Simulation summary

- perovskite SrIrO3 [Pnma], (001) surface, 8.3 Å film: DFT-PBEsol surface energy per unit area 1.26 J m-2
- tetragonal CaMgNiGe2 [I-4m2]: WC DOS within ~0.4 eV of EF 0.499 states/eV per atom
- tetragonal TiWN [I4_1md], P substitutional on N (PN), 1 out of 10: HSEsol DOS within ~0.4 eV of EF 0.388 states/eV per atom
- hexagonal TaNb2VN4 [P-6m2]: DFT-PBEsol (remark: without LO-TO splitting) highest phonon wavenumber at q = 0 (without LO–TO splitting) 639 cm⁻¹
- SrCoSi [P4/nmm], (100) surface, 3.9 Å film: hybrid DFT (HSE06) vacuum work function 3.91 eV
- triclinic Ti3Te5 [P-1], neutral Ti vacancy defect (VTi) (site 3 of 4), Te-rich limit, 32-atom supercell: DFT (r2SCAN) defect formation enthalpy ΔHf 0.16 eV
- tetragonal ordered CsCl0.75Br0.25 (100) [I4/mmm], 3.5 Å thick film: hybrid DFT (HSE06) electron affinity (EA) 1.06 eV
- kesterite-type Cu2ZnGeTe4, Si substitutional on Te (SiTe), 1 out of 16: r2SCAN+SOC (remark: doubtful: it includes the strain energy of another functional's geometry) substitution energy E_sub 1.77 eV
- trigonal HfNb7C6Si2 [P3m1], W substitutional on Nb (WNb) (site 5 of 7), 3.57% W doping: r2SCAN+SOC (remark: doubtful: a reported test of magnetic order or of stability may not show what is said of it) DOS within ~0.4 eV of EF 0.372 states/eV per atom
- rhombohedral ordered AlP0.25As0.25Sb0.5 [R3m], neutral antisite Al on the Sb sublattice (AlSb) (site 2 of 2), 32-atom supercell: DFT (r2SCAN) (remark: doubtful) net magnetic moment of the simulation cell (spin only) 0.216 μ_B, largest atomic spin magnetic moment 0.026 μ_B
- tetragonal MgLa2Y [P4mm]: DFT-PBEsol DOS within ~0.2 eV of EF 1.253 states/eV per atom, average Fermi velocity 2.853 10⁵ m/s, Voigt–Reuss–Hill shear modulus 21.27 GPa, isotropic Young's modulus in the Voigt–Reuss–Hill (VRH) scheme 52.63 GPa, elastic stiffness constant C11 60.84 GPa, elastic stiffness constant C12 10.67 GPa
- hexagonal TaTiPtAl3 [P6_3mc]: BLYP mean atomic volume 16.2 Å³/atom